- fluorinated m-HfO2(-111) at a coverage of 18.3 F atoms nm⁻², surface Hf atom (bonded to 3 O and 3 F, and to Cl of the adsorbate; 2.2 Å below the adsorbate-free surface's top heavy atom) beside intact adsorbed SiMe3Cl, surface concentration Γ = 0.76 nm⁻²: PBEsol ΔSCF on r²SCAN+rVV10 geometries (remark: its lab check passed, but had no case like this; the surface is metastable, as it has a lower form; its calibration, in a metal, may not carry over; a bond of the surface opens; less sure for a transition metal in a compound) core-level Hf 4f7/2 binding energy (from the vacuum level of the adsorbate-free surface, calibrated to one measured line) 24.10 eV